Computed values

BiSbSe2Te in P21/m, at 3 GPa
functional: BEEF-vdW
volume: 29.3 Å^3/atom

scheelite-type LuVO$_4$, at 20 GPa
functional: HLE16
computed band gap E$_g$: 2.60 eV
expt.: LuVO4 (I41/amd) at ambient pressure: band gap 3.8 eV (single crystal)

Al$_4$NP$_2$Sb in No. 156
functional: r²SCAN+SOC
E$_f$: -0.46 eV per atom

copper scandium aluminum sulfide Cu2ScAlS4 in I-42m, #121
functional: r2SCAN meta-GGA
lowest zone-center optical phonon frequency (negative if imaginary): 70.66 cm^-1

ordered Ge$_{0.5}$Sn$_{0.5}$S$_{1.5}$Te$_{0.5}$ in No. 156, under biaxial strain of -0.5% in the (0001) plane
functional: rev-vdW-DF2
volume: 22.9 Å^3/atom

LaTi$_2$InC in No. 123
functional: r2SCAN meta-GGA
lowest zone-center optical phonon frequency (negative if imaginary): -65.72 cm^-1

ordered Ta$_{0.5}$Nb$_{1.5}$CN in No. 156
functional: HSE06 hybrid DFT
volume: 11.0 Å^3/atom

ordered Ge$_2$Te$_{0.5}$Se$_{0.5}$S$_2$ in No. 1
functional: DFT (PBEsol)
remark: doubtful: the cell and its end members may not have kept one structure
mixing enthalpy with respect to Cc Ge$_2$TeS$_2$ and Cc Ge$_2$SeS$_2$: 2.420 meV per atom

MgFeGa in I4mm
functional: DFT-LDA
remark: not the ground state
electronic density of states near the Fermi level (within about 0.2 eV): 0.787 states/eV per atom
mean carrier speed at the Fermi energy: 1.739 10⁵ m/s
spin polarization near E$_F$: -54.82 %
maximum atom-resolved spin moment: 0.539 μB

Ag$_5$Sn in No. 5, -3% (100) biaxial strain, out-of-plane dimension fixed
functional: HSE06 hybrid DFT
remark: doubtful: this method may have relaxed the cell to another structure than the given one
electronic density of states near the Fermi level (within about 0.2 eV): 0.211 states/eV per atom
E$_{strained}$ − E$_{unstrained}$: 21.33 meV per atom
average in-plane normal stress (+ tensile, − compressive): -6.807 GPa

Nb$_5$Ru in No. 65
functional: r2SCAN meta-GGA
E$_f$: -0.18 eV per atom

CuSiTe3 in R-3
functional: r²SCAN+D3(BJ)
volume: 25.4 Å^3/atom

Pb7S2SeTe4 in R3m
functional: r²SCANh
computed band gap E$_g$: 1.12 eV

AgAs in No. 164
functional: DFT (PBEsol)
volume: 21.3 Å^3/atom

KAuF$_6$ in No. 148
functional: BEEF-vdW
E$_f$: -1.61 eV per atom

HfTiSe2Te2 in P-3m1, +1% uniaxial strain along [11-20]
functional: r²SCAN+D3(BJ)
lattice parameter a: 3.754 angstrom
unit-cell parameter c: 12.71 angstrom
volumetric mass density: 6.805 g/cm3
mean nearest-neighbour distance: 2.718 angstrom
shortest Hf nearest-neighbour distance: 2.841 angstrom
maximum first-shell bond length around hafnium: 2.848 angstrom

Pt5Pd in Cmmm, +1.5% shear strain between [001] and [100]
functional: PET-MAD-S 1.6 (machine-learned potential)
E$_{strained}$ − E$_{unstrained}$: 0.290 meV per atom
τ: 0.495 GPa

Ni$_2$AuSn in No. 63
functional: rSCAN
remark: doubtful: it includes the strain energy of another functional's geometry
E$_f$: -0.08 eV per atom

Ba$_2$AlTaO$_6$ in No. 47, keeping the Pb$_2$AlTaO$_6$ lattice
functional: DFT-LDA
computed band gap E$_g$: 0.66 eV

Rb$_2$H$_2$Te in No. 15, under biaxial strain of -0.8% in the (100) plane
functional: DD-RSH-CAM
computed min. direct gap: 4.897 eV

Ba2LaRuO6 in R-3, +1.5% biaxial strain in the (0001) plane
functional: r²SCAN+rVV10
remark: not the ground state
net spin moment: 0.30 μB/atom

Na$_2$ThAs$_2$ in No. 164
functional: LC-ωPBE
computed band gap E$_g$: 6.02 eV

SbN$_2$F$_5$ in No. 71
functional: HSE06+D3(BJ)
CBM effective mass: 1.23 m_e

SrAgZn2Sn in Imm2
functional: N12
E$_f$: -0.21 eV per atom